First-principles data

GaAlWO6 (No. 149) / DFT-HSE06 / calculated least direct gap 4.10 eV
GaZrS (No. 129) / r2SCAN+rVV10 / calculated band gap 0.00 eV
K2ThP2 (No. 164) / r2SCAN+rVV10 / formation energy -0.90 eV per atom
Si: the Si(001) surface with 2 N and 2 H added, structure 008688 / PBEsol / energy from the start -2.57 eV